Computed values

Q: What does transition-state theory on optB88-vdW//r²SCAN+rVV10 (no better than guessing on published processes) give for the initial uptake of GeH4 with no inhibitor on Si0.5Ge0.5(100)-(2×1), with one H on each dimer atom versus amorphous SiO2 with 4.1 OH per nm² (gas-phase precursor at a pressure of 10 Pa) (remark: r2SCAN+rVV10 missed its lab check on sticking probabilities; first steps on ideal surfaces, not a film's selectivity; one patch of a glass that a learned potential made; the reference surface relaxed to a lower form; the slab has a lower form; this approach missed its lab check on selectivity)?
A: The log10 of the uptake rate on H-terminated SiGe over that on SiO2 (400 °C) is -1.7, the log10 of the uptake rate on H-terminated SiGe over that on SiO2 (500 °C) is -1.3 and the log10 of the uptake rate on H-terminated SiGe over that on SiO2 (600 °C) is -1.0.